r2SCAN+D3(BJ) predicts that Sc2CF2 (R-3m) (remark: doubtful) has a hole conductivity effective mass (directional harmonic mean) of 1.071 m_e.
PBEsol predicts that HgS6Zn5 (P1) has a hole conductivity effective mass (directional harmonic mean) of 0.470 m_e and a median optical transition energy E_med of 4.885 eV.